Simulation summary

We ran DFT-r2SCAN on CsAlF4 (cesium tetrafluoroaluminate) (space group P-62m) (temperature: 300 K) and found that its frequency below which heat is carried (50%) is 151 cm-1 and its frequency below which heat is carried (90%) is 415 cm-1.
When AsOSrZn (space group P-3m1) (temperature: 600 K) is calculated with DFT-r2SCAN, the frequency below which heat is carried (50%) is 49 cm-1 and the frequency below which heat is carried (90%) is 135 cm-1.